First-principles data

Al₄GeO₈ (space group C2/m) by r2SCAN → average volume per atom 9.9 Å³/atom
HfZr₂ (space group P6/mmm) by r2SCAN → E_form -0.03 eV per atom